Calculated properties

Q: What does RPBE//r2SCAN+rVV10 give for the etch step (*O)2(*SiH)SiH + H2O2(g) → (*O)2SiH(OH) + *SiH(OH) (H2O2 breaking the Si-Si dimer bond; O inserted in two of its back bonds) on Si(100)-(2×1), with one H on each dimer atom (1.18 nm² cell) (remark: not checked against measurements)?
A: The E$_{ads}$ of the reactant prior to reaction (more negative = stronger binding) is 0.14 eV and the reaction energy from the separated reactants to the product is -5.07 eV.

Q: What does ωB97M-V//r2SCAN+rVV10 with a CCSD(T) cluster correction give for the ligand transfer F* + SiCl2(CH3)2 → Cl* + SiFCl(CH3)2, which hands Cl to a top Si atom (originally bonded to 3 O and 1 F) on (101) surface of α-cristobalite SiO$_{2}$ with 4.9 F/nm² (1.63 nm^2 surface supercell) (remark: not checked against measurements)?
A: The E$_{ads}$ of the reactant prior to reaction (more negative = stronger binding) is -0.42 eV, the energy of reaction between the separated reactants and the separated products is 0.08 eV, the energy of the adsorbed products relative to the separated reactants, before desorption is -0.24 eV and the desorption energy of the volatile product is 0.33 eV.